- Sr4CaSi2 (C2/c): r²SCAN volume 35.9 Å³ per atom
- Ti5W3In2 (Cmmm): r²SCAN volume 17.1 Å³ per atom